DFT results

Al3Ti in I4/mmm, free-standing 0.75 nm diameter [001] nanowire, D022 structure, 24 atoms per repeat, as Al18Ti6 / DFT (r2SCAN) (remark: partly reconstructed from the ideal cut; magnetic here, unlike the bulk, perhaps spuriously) / smeared DOS at EF (Fermi level inside the gap) 0.115 states/(eV atom)
Al2Sc in Fd-3m, freestanding (111) thin film (t = 1.53 nm), 13 atomic layers, both faces Al-terminated and cut 1.64 Å above the next Sc layer / RPBE on rescaled r2SCAN geometries / DOS at EF 0.504 states/(eV atom)
WC in P-6m2, free-standing 0.71 nm thick (0001) film, 5 atomic layers, both faces W-terminated, with 6.8 Cl atoms/nm² adsorbed in an ordered layer on the top face / PBEsol on rescaled r2SCAN geometries / N(EF) per atom of the conductor 0.511 states/(eV atom)
TiSi in Pnma, freestanding [001]-oriented nanowire, 1.06 nm in diameter,, 30 atoms per repeat, as Ti15Si15 / PBEsol on rescaled r2SCAN geometries / DOS at EF 0.923 states/(eV atom)
Mo in Im-3m, randomly placed Nb atoms on Mo sites, 25.0 per 100 lattice sites / LDA on PBEsol geometries / DOS at EF 0.52 states/(eV atom)
Pt2Al3 in P-3m1, freestanding [10-10]-oriented nanowire, 0.44 nm in diameter,, 7 atoms per repeat, as Al4Pt3 / PBEsol + non-self-consistent spin-orbit coupling on rescaled r2SCAN geometries (remark: partly reconstructed from the ideal cut) / smeared DOS at EF (Fermi level inside the gap) 0.0438 states/(eV atom)
RuSi in Pm-3m, free-standing 3.06 nm thick (100) film, 21 atomic layers, both faces Si-terminated / DFT (r2SCAN) / DOS at EF 0.250 states/(eV atom)
Ni45Al30N25 in amorphous form, melt-quenched, begun with parallel moments / r2SCAN on PBEsol geometries (remark: its elements have begun to separate, so it may depend on the cell's size; this functional tends to overestimate metals' moments; a learned potential made the glass) / DOS at EF 0.42 states/(eV atom)
Al in Fm-3m, Cu randomly substituted for Al, 25.0 per 100 lattice sites / DFT (PBEsol) / DOS at EF 0.34 states/(eV atom)
Co2Si in Pnma, randomly distributed Co vacancies, 3.1 per 100 lattice sites, or 5% of the Co sites, begun with parallel moments / DFT (PBEsol) (remark: any ferromagnetism of this host is weak, and may not be real) / DOS at EF 0.87 states/(eV atom)
Ta2N in P-3m1, F randomly substituted for N, 12.1 per 100 lattice sites, or 36% of the N sites / DFT (PBEsol) (remark: the lattice partly rebuilt itself on relaxing; a cell changed shape, which a film might not allow) / DOS at EF 0.49 states/(eV atom)
Al3Y in P63/mmc, randomly distributed Al vacancies, 6.2 per 100 lattice sites, or 8% of the Al sites / DFT (PBEsol) / DOS at EF 0.43 states/(eV atom)
Ti in P63/mmc, freestanding [0001]-oriented nanowire, 0.58 nm in diameter,, 7 atoms per repeat / DFT (r2SCAN) (remark: partly reconstructed from the ideal cut; a lower magnetic state may have been missed; magnetic here, unlike the bulk, perhaps spuriously) / smeared DOS at EF (Fermi level inside the gap) 0.110 states/(eV atom)
Rh in Fm-3m, F randomly substituted for Rh, 2.9 per 100 lattice sites / DFT (PBEsol) (remark: many defects may have changed form on relaxing) / DOS at EF 1.2 states/(eV atom)
ZrN in Fm-3m, S randomly substituted for N, 12.0 per 100 lattice sites, or 24% of the N sites / DFT (PBEsol) / DOS at EF 0.37 states/(eV atom)
PtAl2 in Fm-3m, freestanding (110) thin film (t = 1.46 nm), 7 atomic layers / PBEsol + non-self-consistent spin-orbit coupling on rescaled r2SCAN geometries / DOS at EF 0.420 states/(eV atom)
Zr3Al in Pm-3m, randomly distributed Zr vacancies, 5.8 per 100 lattice sites, or 8% of the Zr sites / LDA on PBEsol geometries / DOS at EF 0.81 states/(eV atom)
Cu in Fm-3m, Re randomly substituted for Cu, 2.9 per 100 lattice sites / LDA on PBEsol geometries / DOS at EF 0.35 states/(eV atom)
CoSi2 in Fm-3m, Cu randomly substituted for Co, 12.1 per 100 lattice sites, or 36% of the Co sites / r2SCAN on PBEsol geometries / DOS at EF 0.21 states/(eV atom)
TaC in Fm-3m, F randomly substituted for C, 12.0 per 100 lattice sites, or 24% of the C sites / r2SCAN on PBEsol geometries (remark: the lattice partly rebuilt itself on relaxing) / DOS at EF 0.32 states/(eV atom)
Nb3Al in Pm-3n, freestanding [110]-oriented nanowire, 0.58 nm in diameter,, 11 atoms per repeat, as Al3Nb8 / PBEsol on rescaled r2SCAN geometries (remark: partly reconstructed from the ideal cut; functionals differ widely on its moments) / DOS at EF 1.04 states/(eV atom)
NbP in I41md, freestanding (112) thin film (t = 1.75 nm), 16 atomic layers, unlike faces with the top one Nb-terminated / RPBE on rescaled r2SCAN geometries (remark: functionals differ widely on its moments) / DOS at EF 0.291 states/(eV atom)
amorphous Ru30Ta45N25, melt-quenched / r2SCAN on PBEsol geometries (remark: a learned potential made the glass) / DOS at EF 0.52 states/(eV atom)
Al3Zr in I4/mmm, freestanding [110]-oriented nanowire, 1.36 nm in diameter,, D023 structure, 48 atoms per repeat, as Al36Zr12 / DFT (r2SCAN) (remark: magnetic here, unlike the bulk, perhaps spuriously; functionals differ widely on its moments; its moments gain little, and may vanish with more k-points) / DOS at EF 0.443 states/(eV atom)